Computed values

According to r2SCAN meta-GGA, BaCs3ClF4 (#140) has a total magnetic moment per atom of 0.00 μ_B/atom.

According to r²SCAN+U, VCoO3 (#12) has a total magnetic moment per atom of 0.00 μ_B/atom.